Computed values

## Au (gold) [Fm-3m], free-standing 1.91 nm thick (111) film, 8-layer slab at 300 K, current in the [1-21] direction
RPBE on rescaled r²SCAN geometries results
remark: not checked against measurements
ballistic conductance per width: 20.1 G₀/nm
ballistic conductance per cross-sectional area: 0.803 ×10¹⁵ S/m²
ratio to the bulk's ballistic conductance per area: 0.960
ratio to the bulk's conductivity (at the same constant relaxation time): 0.964

## Os [P63/mmc], free-standing 4.97 nm thick (0001) film, 23 atomic layers, 300 K, current along [11-20]
r2SCAN meta-GGA results
remark: not checked against measurements
ballistic conductance per width (Fermi level shifted by -0.2 eV): 75.8 G₀/nm
ballistic conductance per width (Fermi level shifted by -0.1 eV): 75.8 G₀/nm
ballistic conductance per width (Fermi level shifted by +0.1 eV): 79.3 G₀/nm
ballistic conductance per width (Fermi level shifted by +0.2 eV): 79.3 G₀/nm

## TiAl [P4/mmm], free-standing 3.05 nm thick (001) film, indices of the four-atom cell, 15 atomic layers, both faces Al-terminated, 300 K, current along [100]
RPBE on rescaled r²SCAN geometries results
remark: not checked against measurements
ballistic conductance per width (Fermi level shifted by -0.2 eV): 30.1 G₀/nm
ballistic conductance per width (Fermi level shifted by -0.1 eV): 30.7 G₀/nm
ballistic conductance per width (Fermi level shifted by +0.1 eV): 25.3 G₀/nm
ballistic conductance per width (Fermi level shifted by +0.2 eV): 23.7 G₀/nm

## Rh (elemental rhodium) [Fm-3m], free-standing 2.28 nm thick (100) film, 12-layer slab at 300 K, current in the [001] direction
PBEsol + non-self-consistent spin-orbit coupling on rescaled r²SCAN geometries results
remark: not checked against measurements
ballistic conductance per width (Fermi level shifted by -0.2 eV): 52.4 G₀/nm
ballistic conductance per width (Fermi level shifted by -0.1 eV): 52.2 G₀/nm
ballistic conductance per width (Fermi level shifted by +0.1 eV): 52.4 G₀/nm
ballistic conductance per width (Fermi level shifted by +0.2 eV): 53.6 G₀/nm

## Pt [Fm-3m], free-standing 0.45 nm thick (111) film, 2 atomic layers, 300 K, current along [10-1]
RPBE on rescaled PBEsol geometries results
remark: not checked against measurements
ballistic conductance per width: 11.8 G₀/nm
ballistic conductance per cross-sectional area: 1.98 ×10¹⁵ S/m²
ratio to the bulk's ballistic conductance per area: 0.987
ratio to the bulk's conductivity (at the same constant relaxation time): 0.920

## Mo (molybdenum) [Im-3m], free-standing 1.1 nm thick (100) film, 7-layer slab at 300 K, current in the [011] direction
RPBE on rescaled r²SCAN geometries results
remark: not checked against measurements; functionals differ widely on its moments
ballistic conductance per width (Fermi level shifted by -0.2 eV): 10.9 G₀/nm
ballistic conductance per width (Fermi level shifted by -0.1 eV): 13.5 G₀/nm
ballistic conductance per width (Fermi level shifted by +0.1 eV): 14.5 G₀/nm
ballistic conductance per width (Fermi level shifted by +0.2 eV): 14.4 G₀/nm

## ZrN (zirconium(III) nitride) [Fm-3m], free-standing 0.65 nm thick (110) film, 4-layer slab at 300 K, current in the [1-10] direction
PBEsol + non-self-consistent spin-orbit coupling on rescaled r²SCAN geometries results
remark: not checked against measurements; functionals differ widely on its moments
ballistic conductance per width: 6.30 G₀/nm
ballistic conductance per cross-sectional area: 0.759 ×10¹⁵ S/m²
ratio to the bulk's ballistic conductance per area: 0.665
ratio to the bulk's conductivity (at the same constant relaxation time): 0.404

## Cu (copper) [Fm-3m], free-standing 0.88 nm thick (110) film, 7-layer slab at 300 K, current in the [1-10] direction
PBEsol on rescaled r²SCAN geometries results
remark: not checked against measurements
ballistic conductance per width: 14.0 G₀/nm
ballistic conductance per cross-sectional area: 1.23 ×10¹⁵ S/m²
ratio to the bulk's ballistic conductance per area: 1.04
ratio to the bulk's conductivity (at the same constant relaxation time): 1.01

## Ir (iridium) [Fm-3m], free-standing 0.77 nm thick (100) film, 4-atomic-layer slab, ordered N adsorption on the top side at a coverage of 6.7 × 10¹⁴ atoms/cm², conduction along [001] at 300 K
PBEsol + non-self-consistent spin-orbit coupling on rescaled r²SCAN geometries results
remark: not checked against measurements
ballistic conductance per width (Fermi level shifted by -0.2 eV): 12.5 G₀/nm
ballistic conductance per width (Fermi level shifted by -0.1 eV): 13.1 G₀/nm
ballistic conductance per width (Fermi level shifted by +0.1 eV): 11.8 G₀/nm
ballistic conductance per width (Fermi level shifted by +0.2 eV): 11.9 G₀/nm

## MoP [P-6m2], free-standing 0.8 nm thick (0001) film, 5 atomic layers, both faces Mo-terminated, with 5.5 F atoms/nm² adsorbed in an ordered layer on the top face, 300 K, current along [11-20]
RPBE on rescaled r²SCAN geometries results
remark: not checked against measurements
ballistic conductance per width (Fermi level shifted by -0.2 eV): 8.12 G₀/nm
ballistic conductance per width (Fermi level shifted by -0.1 eV): 7.37 G₀/nm
ballistic conductance per width (Fermi level shifted by +0.1 eV): 5.30 G₀/nm
ballistic conductance per width (Fermi level shifted by +0.2 eV): 5.09 G₀/nm

## W (wolfram) [Im-3m], free-standing 3.02 nm thick (111) film, 33-layer slab at 300 K, current in the [1-21] direction
r2SCAN meta-GGA results
remark: not checked against measurements
ballistic conductance per width (Fermi level shifted by -0.2 eV): 16.9 G₀/nm
ballistic conductance per width (Fermi level shifted by -0.1 eV): 17.5 G₀/nm
ballistic conductance per width (Fermi level shifted by +0.1 eV): 16.2 G₀/nm
ballistic conductance per width (Fermi level shifted by +0.2 eV): 17.0 G₀/nm

## NiAl [Pm-3m], free-standing 0.61 nm thick (110) film, 3 atomic layers, with 8.6 F atoms/nm² adsorbed in an ordered layer on the top face, 300 K, current along [001]
PBEsol on rescaled r²SCAN geometries results
remark: not checked against measurements
ballistic conductance per width: 6.72 G₀/nm
ballistic conductance per cross-sectional area: 0.857 ×10¹⁵ S/m²
ratio to the bulk's ballistic conductance per area: 0.862
ratio to the bulk's conductivity (at the same constant relaxation time): 0.498
ratio to the clean film's ballistic conductance (along the same crystal direction): 0.715

## CoSi2 (cobalt disilicide) [Fm-3m], free-standing 0.71 nm thick (100) film, 5-atomic-layer slab, Si termination on both surfaces, 300 K, current ∥ [001]
PBEsol on rescaled r²SCAN geometries results
remark: not checked against measurements
ballistic conductance per width: 7.47 G₀/nm
ballistic conductance per cross-sectional area: 0.817 ×10¹⁵ S/m²
ratio to the bulk's ballistic conductance per area: 1.01
ratio to the bulk's conductivity (at the same constant relaxation time): 0.778

## TiSi2 [Fddd], free-standing 0.43 nm thick (001) film, with a the shortest axis and c the longest, 2 atomic layers, 300 K, current along [1-10]
PBEsol on rescaled r²SCAN geometries results
remark: not checked against measurements
ballistic conductance per width (Fermi level shifted by -0.2 eV): 3.97 G₀/nm
ballistic conductance per width (Fermi level shifted by -0.1 eV): 4.41 G₀/nm
ballistic conductance per width (Fermi level shifted by +0.1 eV): 4.51 G₀/nm
ballistic conductance per width (Fermi level shifted by +0.2 eV): 4.20 G₀/nm

## Nb (columbium) [Im-3m], free-standing 0.67 nm thick (111) film, 7-layer slab at 300 K, current in the [10-1] direction
r2SCAN meta-GGA results
remark: not checked against measurements; magnetic here, unlike the bulk, perhaps spuriously; functionals differ widely on its moments
ballistic conductance per width: 4.72 G₀/nm
ballistic conductance per cross-sectional area: 0.545 ×10¹⁵ S/m²
ratio to the bulk's ballistic conductance per area: 0.295
ratio to the bulk's conductivity (at the same constant relaxation time): 0.145
share of the ballistic conductance in the better-conducting spin channel: 50 %

## TaN (tantalum(III) nitride) [P-6m2], free-standing 1.88 nm thick (0001) film, 13-atomic-layer slab, Ta termination on both surfaces, 300 K, current ∥ [1-100]
PBEsol on rescaled r²SCAN geometries results
remark: not checked against measurements; functionals differ widely on its moments
ballistic conductance per width (Fermi level shifted by -0.2 eV): 10.6 G₀/nm
ballistic conductance per width (Fermi level shifted by -0.1 eV): 10.2 G₀/nm
ballistic conductance per width (Fermi level shifted by +0.1 eV): 7.50 G₀/nm
ballistic conductance per width (Fermi level shifted by +0.2 eV): 6.26 G₀/nm